r2SCAN+D3(BJ) predicts that C20H14N4 (P-1) has a calculated band gap of 2.1 eV.

HSE06 hybrid DFT predicts that Rb2Sn2AsBi (P3m1) (in the unit cell of Rb2Sn2SbBi) has a calculated Eg^dir of 0.434 eV.

DFT-LDA predicts that RhCo2Ni (Pmm2) (biaxial ε∥ = +1.5%, (001) plane) has an atomic volume of 11 Å³/atom.

PET-OMat-S (machine-learned potential) gives Fe2TeSeS2 (Pm) (remark: without LO-TO splitting) an ω_max(Γ) of 402 cm-1.

DFT-LDA predicts that InBiSe2 (P4/mmm) (remark: doubtful: it includes the strain energy of another functional's geometry) has a heat of formation of -0.3 eV/atom.

r2SCAN+rVV10 gives CSe2 (P42/mnm) an atomic volume of 30 Å³/atom.

DFT (PBEsol) predicts that AuHg4 (I4/mmm) has a DOS near EF (about ±0.2 eV) of 0.401 states/eV per atom.

r2SCAN meta-GGA gives MgVO2 (C2/m) an incompressibility of 182 GPa.